First-principles data

At the r2SCAN+rVV10 level, a wurtzite CdTe(10$\bar{1}$0) slab (space group P6$_{3}$mc, No. 186) shows an electron affinity at the semilocal level of 4.32 eV and a semi-local DFT ionization potential (IP) of 5.54 eV. Experimentally, CdTe (cubic, F-43m) has an electron affinity of 4.28 eV. Experimentally, CdTe (phase not stated) has an ionisation energy of 5.78 eV (photothreshold).
According to G0W0 with spin-orbit coupling, double perovskite Sr$_{2}$AlTaO$_{6}$ has a calculated E$_{gap}$ of 5.9 eV.
At the r2SCAN+rVV10 level, a GaSeI(010) slab (space group Pca2$_{1}$, No. 29) shows an ionization energy of 6.3 eV.
According to r2SCAN+rVV10, Cd$_{2}$Sn$_{2}$Sb$_{3}$As (space group C2, No. 5) has an average volume per atom of 33 Å³/atom.